Simulation summary

Calculations on Si-O scission in Si(CH₂OH)(OH)₂-OSiH₃ by H₃O⁺-mediated hydrolysis in water, modelling a low-k film or a silane-derived monolayer (3 extra explicit H2O, [etchant] = 1 M, associative pathway) with r2SCAN-D4/SMD//B3LYP-D4 (remark: this method missed its lab check; probably too high, as the hydronium must stay beside the bond) yield a Gibbs energy change ΔG for forming the prereaction complex from the separated reactants at 25 °C of 16.5 kJ/mol, a ΔG_IM relative to the sum of the isolated reactants (adduct intermediate, T = 25 °C) of 76.6 kJ/mol and a ΔG(separated reactants → product complex) at 25 °C of 39.1 kJ/mol.
With transition-state theory on RPBE//r2SCAN+rVV10, we obtain for the reaction O-SiCl3* + H2 → O-SiHCl2* + HCl (co-reactant's ligand exchange; following O-H* + SiCl4 → O-SiCl3* + HCl; the grafted Si is bonded to one O of the surface) on SiO₂(101) (α-cristobalite, 4.9 single silanols/nm²) (1.63 nm² surface cell) (remark: r2SCAN+rVV10 missed its lab check on barriers) a log10 reaction rate (s⁻¹ per free site, from the gas, 1 Torr, 100 °C) of -27.9, a log10 reaction rate (s⁻¹ per free site, from the gas, 1 Torr, 200 °C) of -21.1, a log10 reaction rate (s⁻¹ per free site, from the gas, 1 Torr, 300 °C) of -16.7 and a log10 reaction rate (s⁻¹ per free site, from the gas, 1 Torr, 400 °C) of -13.6.
With rev-vdW-DF2, we obtain for Zn-doped Ti(0001) (one substitutional dopant, site 2.2 Å below the surface) (remark: this method missed its lab check on pure metals; magnetic, but relaxed without spin) an energy to replace one titanium atom with zinc using the elemental solids as reservoirs of -0.23 eV and a seg. energy (ref. like site at depth 4.5 Å, negative favors this site) of 0.18 eV.
With r2SCAN on HSE06 geometries, we obtain for the P(Si)–N(O) center in tetragonal zirconium(IV) silicate [I4₁/amd, No. 141] (charge +1, spin 1/2, about Cs symmetry, nucleus: Zr with 7 O at 2.12 to 2.42 Å and 1 N at 2.33 Å, 2.33 Å from the atom with the most spin) a ⁹¹Zr nuclear quadrupole coupling constant (NQCC) of -32.3 MHz and a local spin population from Voronoi analysis of -0.013 electrons.
With r2SCAN+rVV10 with HSE06 band edges, we obtain for Au on Mo's site in 3R-MoS2 [R3m] a q_max (stable charge states) of 1 e.
With PBEsol + dilute-defect thermodynamics, we obtain for an added Zr atom in hexagonal Zr₄Al₃ [P6/mmm, No. 191] (having replaced one Al by kick-out, that Al pushed off its site) (remark: not checked against measurements) an effective defect formation energy in the stoichiometric compound at low temperature of 4.70 eV.
With rev-vdW-DF2//r2SCAN+rVV10, we obtain for the removal of one surface atom as H2O(g) on HCl-covered hexagonal La₂O₃(0001) (7.5 HCl per nm², starting from the bare surface) (surface unit cell of 1.20 nm²) (remark: not checked against measurements; a rebuilt layer, which a real surface needn't reach; an upper bound) a ΔE_rem (minimum over sites found, any ligands supplied by the surface) of 1.68 eV.
Calculations on the reaction Ru(dmbd)(CO)3* → Ru(dmbd)(CO)2* + CO* on Ru(10-15) precovered with 5.9 NH per nm² (1.69 nm² cell, dmbd: 2,3-dimethylbutadiene) with harmonic transition-state theory on optB88-vdW//rev-vdW-DF2 (remark: the same calculation in rev-vdW-DF2 missed its lab check on clean surfaces' barriers; the barrier may be far too high, as the path may not begin at the reactant's lowest pose; the layer rearranges into a higher form than its reference, and a lower one may exist; the search may have missed a lower arrangement of the layer; the barrier may be far too high, as the top wasn't joined to the reactant; no saddle, as the path falls straight to the products; may be too fast, as any rise to the separated fragments isn't counted) yield a log10 of the reactive uptake coefficient at 300 °C, excluding site blocking by the layer of 0.0.
Calculations on the reaction OH* + H2O2 → OOH* + H2O (surface group's replacement) on hydroxylated rutile SnO₂(110) with 4.7 terminal OH and 4.7 μ-OH per nm² (surface cell area 1.29 nm²) with r2SCAN+rVV10 (remark: sensitive to the slab's thickness) yield a new Sn-O bond length in the product of 2.06 Å.
Calculations on a Ga dangling bond (backed by two As and one O) near the interface of Al2O3 on cation-terminated In0.5Ga0.5As(001) (0.5 Å into the In0.5Ga0.5As from interface 2, the lower cation-terminated (001) face of In0.5Ga0.5As against Al2O3, total charge 0, reaction: among the atoms of Ga-H + H′2, a step that breaks In-H and H-H and forms Ga-H, In-O and H-H) with DFT (r2SCAN) (remark: one path at one site in one model; the reactants have a lower arrangement; not checked against measurements) yield a reaction energy ΔE_r (E_FS − E_IS) of -0.49 eV.
Calculations on polar orthorhombic Hf₀.₅Zr₀.₅O₂ (space group Pca2_1) with 6.25% of the cations replaced by Al and 6.25% by Ta (-2% biaxially strained (001) film, disorder represented by a single Hf₁₄Zr₁₄Al₂Ta₂O₆₄ SQS, concerted polarization flip via Pbcm as the oxygens pass between cations from one side of their plane to the other) with DFT-PBEsol (remark: not checked against measurements) yield a barrier height for polarization switching of 126.7 meV per formula unit, a reaction energy of polarization switching, E_final − E_initial, without dopant rearrangement of 1.9 meV per formula unit and a spontaneous polarization P_s (half the switched charge along c) of 70.4 μC cm⁻².
Calculations on HCOO* on Rh(111) with C5H5 preadsorbed at 1.3 nm⁻² (1.57 nm² surface supercell) with rev-vdW-DF2 (remark: this method missed its lab check on clean surfaces) yield a formation energy relative to H₂O(g), CH₄(g) and H₂(g) of 1.01 eV.
With DFT-PBEsol, we obtain for interstitial vanadium diffusion in rutile germanium(IV) oxide (path: the lowest for long-range travel along one line, charge +2) (remark: the supercell may bias an open shell's anisotropy; not checked against measurements) a ΔP_min, lowest principal value of the transition-state elastic dipole tensor less the orientational average of the ground-state one (P > 0 for expansion) of 7.0 eV, a middle eigenvalue of ΔP = P_saddle − ⟨P_ground state⟩, with ⟨ ⟩ the average over orientations (positive for lattice expansion) of 8.2 eV and a largest principal value of the saddle-point elastic dipole tensor relative to the orientationally averaged ground-state dipole tensor (positive for lattice expansion) of 12.1 eV.
With hybrid DFT (HSE06), we obtain for defect complex V_O + 2 H near the heterointerface of an amorphous Al₂O₃ film on amorphous SiO₂ (at a depth of 1.7 Å in amorphous SiO₂ from interface 1) (remark: one site in one model; not checked against measurements) an energy released on binding 2 free H atoms at constant charge +2 of 5.88 eV, an energy released on binding 2 free H atoms at constant charge +1 of 3.42 eV, an energy released on binding 2 free H atoms at constant charge 0 of 3.84 eV, a total energy gain from adding 2 free H atoms, with the Fermi level in the middle of the gap of amorphous Al₂O₃ of 5.86 eV and an energy required to remove 2 H as free atoms, with E_F at the CBM of amorphous Al₂O₃ of 3.84 eV.
Calculations on an O atom (bonded to 2 Si at 1.62 Å with an angle of 124°; 3.3 Å from the defect's centre; 5.0 Å into the amorphous SiO2 from the other interface) at an O vacancy (charge 0; 5.2 Å into the amorphous SiO2 from the interface) in a stack of SiO₂/Si(001) (model 2) with HSE06 ΔSCF (remark: atoms' shifts narrowly missed their lab check; one small model of the interface) yield a core-level shift (CLS) of O 1s from its mean binding energy inside the pristine (defect-free) amorphous SiO₂ of 0.03 eV.
With RPBE, we obtain for an isolated Ti atom adsorbed at the B-type ledge of Al(111) (triangular microfacet geometry) (remark: the same calculation in r2SCAN+rVV10 missed its lab check on barriers; the adatom is metastable, as it's lower once it enters or rearranges the surface; functionals disagree on its spin) a diffusion barrier for hopping along the lower step edge of 0.194 eV, an E_hop for descent over the step (from the upper edge) of 0.593 eV and a step-descent barrier by exchange, from the upper step edge of 0.065 eV.
Calculations on an added F atom (bonded to 1 Ga at 1.97 Å, 1 Zn at 2.14 Å and 1 In at 2.21 Å; 3.0 Å into the amorphous InGaZnO4 from the interface) at an O vacancy with added H and F (charge +2; 2.9 Å into the amorphous InGaZnO4 from the interface) in a stack of amorphous SiO₂ on an amorphous InGaZnO₄ substrate with r2SCAN ΔSCF on HSE06 geometries (remark: atoms' shifts narrowly missed their lab check; one small model of the interface; includes a wider rearrangement of the stack) yield a F 1s core-level binding energy referenced to the a-InGaZnO₄ VBM (calibrated against one experimental line) of 684.08 eV.
With r2SCAN+rVV10, we obtain for PH₃/AlN(101̄0)-(OH,H) with one OH on every top Al and one H on every top N (undissociated, 1.08 molecules/nm²) (remark: the surface is metastable, as it has a lower form) a Q_Bader(adsorbate), net of 0.02 e and an adsorption-induced vacuum level shift of -0.15 eV.
Calculations on Nb on Si's site in zinc-blende SiGe [F-43m] (an ordered alloy, charge -1, spin 1, about Td symmetry, nucleus: Nb with 4 Ge at 2.53 Å, part of the defect and with the most spin) with r2SCAN on HSE06 geometries (remark: transition-metal guests' couplings missed their lab check; the orbital term is left out, and may be large; in a test radical the isotropic part was over 25% off the all-electron value) yield an anisotropic hyperfine constant b of ⁹³Nb (A∥ = a + 2b) of 0.00 MHz.
With DFT (r2SCAN), we obtain for W(Ti) in rhombohedral barium metatitanate [R3m, No. 160] (remark: the spin is unsure) a number of unpaired electrons in the +2 charge state of 0.0 and a number of unpaired electrons in the +1 charge state of 1.
With hybrid DFT (HSE06), we obtain for an Al atom (bonded to 6 O at 1.86 to 2.06 Å; bonded to the added O; 2.4 Å into the amorphous Al2O3 from the interface) at interstitial O (charge -2; 3.4 Å into the amorphous Al2O3 from the interface) in a stack of (100)-oriented orthorhombic Hf₀.₅Zr₀.₅O₂ on amorphous Al₂O₃ (remark: one small model of the interface; the alloy is an ordered stand-in; includes a wider rearrangement of the stack; a lower structure may be missing) an aluminum partial atomic charge (IAO scheme, ground state) of 1.28 e.
Calculations on B_C near the interface of SiO₂ with the polar (0001) and (000-1) faces of 4H-SiC (site bound to 4 Si in 4H-SiC, 1.3 Å from interface 1, where its (0001) silicon face meets SiO₂) with TASK (remark: one site in one model; one charge is only metastable; includes a wider rearrangement of the stack; the same calculation in HSE06 missed its lab check) yield an E_t − E_v (+1/0), 4H-SiC of -1.73 eV.
With r2SCAN on r2SCAN+rVV10 geometries, we obtain for a surface Ti atom (bonded to 8 Si, and to Cl and Mo of the adsorbate; 0.1 Å above the adsorbate-free surface's top heavy atom) beside reacted MoOCl4 (split into Cl2Mo (on Si and Ti), O (on Si and Ti) and 2 × Cl (on Ti)) on bare TiSi₂ (001) substrate (C54 phase) (θ = 0.64 nm⁻²) (remark: the thin slab distorts; the surface is metastable, as it has a lower form; other products may be lower) an atoms-in-molecules (AIM) charge on Ti in the ground state of 1.35 e and a Q_Bader of Ti (final state, incl. core-hole charge) of 0.95 e.
With RPBE//rev-vdW-DF2, we obtain for the reaction Co(acac)2* → Co(CH3C(O)CHC(CH2)O)(acac)* + H* on Si-terminated CoSi2(111) precovered with 5.4 Cl per nm² (1.49 nm² cell, acac: acetylacetonate) (remark: it binds differently on the clean surface) an E_TS(covered) − E_TS(clean), both relative to the gas phase of 0.28 eV.